Computed values

rutile TiO2 with 2 Al for Ti and 1 O vacancy in 16 formula units, lowest arrangement found, (110) film at -2% biaxial strain, space group Fmm2, the ideal rutile cell's axes a ≤ b | DFT (LDA) (remark: not checked against measurements; the rutile cell can't hold a distortion that may lower it; for one orientation of the dopants; the cell is polar, so this may be a frozen ferroelectric's response; undoped rutile TiO2 comes out much too soft; includes local shifts around the defects) | ionic polarization P_ion (nominal charges): 2.0 μC cm⁻²
Zr-substituted perovskite SrTiO3 (1 Zr on Ti sites per 4 formula units), (110)-oriented film under 0% biaxial strain, space group P1, pseudocubic setting with a ≤ b | DFT (LDA) (remark: not checked against measurements; for one orientation of the dopants; the cell is polar, so this may be a frozen ferroelectric's response; omits the quantum motion that keeps real SrTiO3 non-polar; includes local shifts around the defects) | ionic polarization P_ion (nominal charges): 11.3 μC cm⁻²
perovskite (CaTiO3)_8 cell with 1 H inserted interstitially and Y occupying 1 of the Ti positions, most stable configuration found, fully relaxed, P1 symmetry, pseudocubic a ≤ b ≤ c | DFT (LDA) (remark: not checked against measurements; the cell is polar, so this may be a frozen ferroelectric's response; includes local shifts around the defects) | ionic polarization P_ion (nominal charges): 10.3 μC cm⁻²
perovskite SrTiO3 with 5 Ba for Sr in 8 formula units, one quasi-random cell, stress-free, space group Cm, pseudocubic axes a ≤ b ≤ c | DFT (LDA) (remark: not checked against measurements; the cell is polar, so this may be a frozen ferroelectric's response; omits the quantum motion that keeps real SrTiO3 non-polar; includes local shifts around the defects) | ionic polarization P_ion (nominal charges): 13.9 μC cm⁻²